{"formula": "C22H24O6S2", "sg": "P-1", "xc": "r²SCAN+rVV10", "electron eff. mass (15° off the (100) normal) [mₑ]": 5.1, "m_e* at 15° from b [mₑ]": 7.7}
{"formula": "α-YAl3", "xc": "r²SCAN", "remark": "metallic, and in good metals electrons carry most of the heat", "electronic contribution to the thermal conductivity at 300 K (Wiedemann–Franz law) [W m⁻¹ K⁻¹]": 48, "B/G": 1.66, "v_l [km s⁻¹]": 6.11, "transverse sound velocity [km s⁻¹]": 3.53, "Debye velocity [km s⁻¹]": 3.92, "Θ_D [K]": 433, "κ_L,min [W m⁻¹ K⁻¹]": 1.0}